First-principles data

crystal  symmetry  functional  remark  result
orthorhombic VSi2O6  Pbca  r2SCAN+U  -  formation energy relative to the convex hull 68 meV/atom; mass density 3.32 g/cm3
triclinic KZrCl14  P1  r2SCAN+rVV10  -  K 3p electron count per atom (filled states) 6.0; normalized first moment of the occupied K 3p projected density of states about the VBM -11.84 eV; Zr 4d electron count per atom (filled states) 2.4; Cl 3p electron count per atom (filled states) 5.1; normalized first moment of the occupied Cl 3p projected density of states about the VBM -2.13 eV
cubic Y4GeAs3  Pm-3m  r2SCAN meta-GGA  -  germanium electric field gradient (Vzz) 0.00 ×10²¹ V/m²; arsenic electric field gradient (Vzz) -1.52 ×10²¹ V/m²; EFG asymmetry (As) 0.00; absolute value of the nuclear quadrupole coupling constant of arsenic 11.4 MHz; frequency of the uppermost As NQR line 5.72 MHz
triclinic Gd2W2O9  P-1  r2SCAN meta-GGA  -  Gd 5d electron count per atom (filled states) 1.1; normalized first moment of the occupied Gd 5d projected density of states about the VBM -2.98 eV; Gd 4f electron count per atom (filled states) 7.1; normalized first moment of the occupied Gd 4f projected density of states about the VBM -2.59 eV; W 5d electron count per atom (filled states) 3.1; normalized first moment of the occupied W 5d projected density of states about the VBM -4.26 eV
tetragonal CaGa4  I4/mmm  r2SCAN meta-GGA  -  Ga 4s electron count per atom (filled states) 1.1; band center ε_4s − EF of occupied Ga states -6.87 eV; Ga 4p electron count per atom (filled states) 2.3; band center ε_4p − EF of occupied Ga states -3.77 eV
tetragonal SrAgAlSn2  I-4m2  r2SCAN meta-GGA  -  unscreened plasma energy of the conduction electrons 3.36 eV; lowest bare plasma energy over all polarisations 2.80 eV; lowest plasmon energy 12.29 eV; solar absorptance αs (opaque) 45 %; T_vis of a 10 nm film 16 %; hyperbolic bandwidth 0.00 eV
tetragonal YSc2In9  P4/mmm  r2SCAN meta-GGA  -  formation energy from the elements -0.4 eV atom⁻¹
rhombohedral SrCoGe2  R-3m  r2SCAN meta-GGA  -  N_4d(EF) of Sr in states/(eV·Sr atom) 0.45; N_3d(EF) of Co in states/(eV·Co atom) 1.07; N_4s(EF) of Ge in states/(eV·Ge atom) 0.014; N_4p(EF) of Ge in states/(eV·Ge atom) 0.31
monoclinic K2BaS12O12  P2/c  r2SCAN meta-GGA  -  elastic stiffness C46 -0.4 GPa
triclinic La5Y11O24  P1  r2SCAN meta-GGA  -  mean atoms-in-molecules (AIM) basin volume for La 19.4 Å³; mean atoms-in-molecules (AIM) basin volume for Y 13.2 Å³; mean atoms-in-molecules (AIM) basin volume for O 16.5 Å³
cubic Ba3GaO  Pm-3m  r2SCAN+rVV10  -  σ_abs/V for a small spherical nanoparticle in water at λ = 400–700 nm 27 μm²/μm³; σ_abs/V for a small spherical nanoparticle in water at λ = 700–1350 nm 12 μm²/μm³
orthorhombic USCl3  Imma  HSE06 hybrid DFT  -  calculated E_gap 2.1 eV
orthorhombic YbYS3  Cmcm  r2SCAN meta-GGA  -  E(VB) − E(VB−1) in the spin channel of the valence-band maximum 0.00 eV
rhombohedral Ti2FeRhSb2  R3m  r2SCAN meta-GGA  -  Sb 5s electron count per atom (filled states) 1.5; band center ε_5s − EF of occupied Sb states -10.24 eV; Sb 5p electron count per atom (filled states) 3.7; band center ε_5p − EF of occupied Sb states -3.66 eV
tetragonal Rh3CuIn4  I4/mmm  r2SCAN meta-GGA  -  elastic stiffness C11 222 GPa; elastic stiffness C12 92.9 GPa; elastic stiffness C13 140 GPa; elastic stiffness C33 151 GPa; elastic stiffness C44 71.5 GPa; elastic stiffness C66 35.6 GPa
hexagonal Mg3PdAl3Ge2  P-62m  r2SCAN meta-GGA  metallic, and in good metals electrons carry most of the heat  electronic part of the thermal conductivity at 300 K derived from the electrical resistivity via the W–F law 57 W/mK; Pugh's ductility index (B/G) 1.83; vl 5.84 km s⁻¹; speed of sound (transverse waves) 3.28 km s⁻¹; average sound speed v_avg 3.65 km s⁻¹; θ_Debye 419 K; theoretical minimum κL 1.0 W/mK
monoclinic ZrSnBr6  C2/m  r2SCAN with spin–orbit coupling  -  r2SCAN-calculated gap including spin-orbit effects 1.96 eV
monoclinic NaGa(NH2)4  P21/c  r2SCAN+rVV10  -  Pugh's ductility index (B/G) 2.29; vl 3.18 km s⁻¹; speed of sound (transverse waves) 1.67 km s⁻¹; average sound speed v_avg 1.87 km s⁻¹; θ_Debye 262 K; theoretical minimum κL 0.81 W/mK
Na5TaO5  C2/c  r2SCAN meta-GGA  -  Pugh's ductility index (B/G) 1.93; vl 5.05 km s⁻¹; speed of sound (transverse waves) 2.79 km s⁻¹; average sound speed v_avg 3.11 km s⁻¹; θ_Debye 385 K; theoretical minimum κL 1.0 W/mK
monoclinic BaLa7Mg5Nb3O24  Cm  r2SCAN meta-GGA  -  average volume per atom 13 Å³ per atom
monoclinic La2SiO4(CN2)  P21/c  r2SCAN shifted to the HSE06 gap  -  threshold energy for direct absorption of 1 per micrometer 5.70 eV; calculated optical absorption onset relative to Eg 0.18 eV; threshold energy for direct absorption of 10 per micrometer 5.82 eV; direct absorption coefficient at 589 nm 0.00 per μm; ideal solar cell efficiency η (thickness L = 0.5 μm, direct absorption) 0.0 %
orthorhombic Mg2Au5Ge  Cmmm  r2SCAN meta-GGA  -  electronic density of states N(EF) with SO coupling 0.27 per eV per atom
orthorhombic NdV2O6(IO3)  Pbcm  r2SCAN meta-GGA  4f levels left out  formation energy relative to the convex hull 0.0 meV/atom; mass density 4.68 g/cm3; formation energy E_f calculated with spin–orbit coupling (SOC) -2.234 eV atom⁻¹
orthorhombic C10H8CdCl2N2  Pban  r2SCAN+rVV10  -  m*_DOS,h 7.4 m₀; 300 K effective density of valence-band states NV 5.1e+20 cm^-3; valence-band separation Ev1 − Ev2 0.00 eV
orthorhombic Sr2ScAlTe5  Cmc21  r2SCAN+rVV10 shifted to the HSE06 gap  -  index of refraction along a at a wavelength of 589 nm 3.29; index of refraction along b at a wavelength of 589 nm 3.01; refractive index nc at 589 nm 3.14
tetragonal YCo2Ge2  I4/mmm  r2SCAN meta-GGA  -  average on-site plus induced spin moment μs per Co 0.78 μB
LiCuIn2S4  I-4  HSE06 hybrid DFT  -  calculated Eg (direct) 2.00 eV; calculated energy gap including spin-orbit interaction 1.97 eV
monoclinic KYbP2O7  P21/c  HSE06 hybrid DFT  -  calculated Eg (direct) 4.99 eV
orthorhombic Tb2RuB6  Pbam  r2SCAN meta-GGA  metallic, and in good metals electrons carry most of the heat  Pugh's ductility index (B/G) 1.11; vl 7.43 km s⁻¹; speed of sound (transverse waves) 4.75 km s⁻¹; average sound speed v_avg 5.22 km s⁻¹; θ_Debye 704 K; theoretical minimum κL 1.9 W/mK
orthorhombic Nb12In3Al  Pmmm  r2SCAN meta-GGA  -  wavelength of the dip in R(λ) 490 nm; dip reflectance 53 %
tetragonal ScNb2Si2  P4/mbm  r2SCAN meta-GGA  -  scandium electric field gradient (Vzz) -1.11 ×10²¹ V/m²; EFG asymmetry (Sc) 0.00; absolute value of the nuclear quadrupole coupling constant of scandium 5.93 MHz; frequency of the uppermost Sc NQR line 1.27 MHz; niobium electric field gradient (Vzz) 1.38 ×10²¹ V/m²; EFG asymmetry (Nb) 0.79
monoclinic La2IrAgAl  P21/m  r2SCAN meta-GGA  metallic, and in good metals electrons carry most of the heat  Pugh's ductility index (B/G) 4.15; vl 3.11 km s⁻¹; speed of sound (transverse waves) 1.33 km s⁻¹; average sound speed v_avg 1.50 km s⁻¹; θ_Debye 153 K; theoretical minimum κL 0.38 W/mK